Compound; Symmetry; Case; Method; Remark; Result
BaInSb; No. 156; -; PBEsol; -; "hole mass (harmonic mean over directions) 0.202 m_e; shear modulus (Hill average) 15.34 GPa; Young's modulus (Hill average) 39.84 GPa; elastic constant C11 62.77 GPa; elastic constant C12 22.69 GPa"
Mg3CoMn6O16; No. 156; -; HSE06; "not the ground state; doubtful"; hole mass (harmonic mean over directions) 4.395 m_e
Na3LiCu4S4; No. 12; -; PBEsol; -; "hole mass (harmonic mean over directions) 0.206 m_e; shear modulus (Hill average) 25.50 GPa; Young's modulus (Hill average) 66.00 GPa; highest zone-centre vibration of the computed cell 351.5 cm⁻¹; energy of mixing from NaCuS and LiCuS in the P63/mmc structure 9.055 meV/atom; Poisson's ratio (Hill average) 0.294"
Tl2AsF5; No. 107; -; PBEsol; -; hole mass (harmonic mean over directions) 3.756 m_e
BaCdB2O5; No. 5; -; SCAN+rVV10; -; hole mass (harmonic mean over directions) 2.455 m_e
BeZnTeSe; No. 26; -; PBEsol+D3(BJ); -; hole mass (harmonic mean over directions) 0.358 m_e
In2Al4P5As; No. 156; -; PBEsol; -; "hole mass (harmonic mean over directions) 0.294 m_e; shear modulus (Hill average) 39.13 GPa; Young's modulus (Hill average) 100.4 GPa; elastic constant C11 136.6 GPa; elastic constant C12 50.90 GPa"
GaBP2; P3m1; -; HLE17; -; hole mass (harmonic mean over directions) 0.357 m_e
ScAlPAs; No. 115; -; r2SCAN; -; hole mass (harmonic mean over directions) 0.899 m_e
CaMgHfZrN4; P2/m; -; r2SCAN; -; "hole mass (harmonic mean over directions) 0.429 m_e; highest zone-centre vibration of the computed cell 672.4 cm⁻¹; energy of mixing from Mg2HfZrN4 and Ca2HfZrN4 in the P2/m structure 42.07 meV/atom"
MgZnO2; No. 160; +2% biaxial strain parallel to (0001), zero out-of-plane strain; WC; doubtful; hole mass (harmonic mean over directions) 0.671 m_e
ZnReO3; No. 148; -; AM05; doubtful; hole mass (harmonic mean over directions) 1.201 m_e
Ag2TaNb5O16; P1; -; vdW-DF2; -; hole mass (harmonic mean over directions) 2.019 m_e
AlB2P2As; Imm2; -; r2SCAN; -; hole mass (harmonic mean over directions) 0.274 m_e
MgPb4S5; No. 160; -; PBEsol; -; hole mass (harmonic mean over directions) 0.857 m_e
CaZrTi2O7; No. 5; -; PBEsol; -; "hole mass (harmonic mean over directions) 1.975 m_e; shear modulus (Hill average) 37.35 GPa; Young's modulus (Hill average) 101.6 GPa; Poisson's ratio (Hill average) 0.361; longitudinal speed of sound in a polycrystal 6.823 km/s"